1. RbSc₂F₇ in Cmmm: r2SCAN bulk modulus 84 GPa
2. CaY₃O₂N₂ in P4/mmm: r2SCAN, for the best-conducting or the mean polarisation energy of the lowest plasmon for the best-conducting or the mean polarisation 2.01 eV
3. gadolinium orthoferrite (GdFeO₃): derived from displacements and Berry phases for the dielectric response (r2SCAN+U) mean frequency of the polar vibrations 226 cm⁻¹
4. RuPS in P2₁/c: r2SCAN+rVV10 shear modulus 121 GPa, Young's modulus 296 GPa
5. LuCoTe in F4̄3m, temperature: 300, bands: hse06, carriers: holes, doping: 19: phonons at Γ and the response to a field (r2SCAN) static permittivity, as AMSET was given it 23.6, polar phonon's effective energy 27 meV
6. Hg₂CdS₃ in C2, carriers: holes, per-atom: 0.1: PBEsol superconducting temperature with 0.1 holes per atom 1.5 K, superconducting temperature by anisotropic theory with 0.1 holes per atom 1.7 K, electron-phonon coupling λ with 0.1 holes per atom 0.73, logarithmic mean energy of the phonons that couple with 0.1 holes per atom 3.9 meV
7. CaAl₂CO₂ in P3̄m1: DD-r2SCANH calculated band gap 4.45 eV
8. ZnBe₃Se₄ in P4̄m2: r2SCAN+rVV10 volume 18.3 Å³ per atom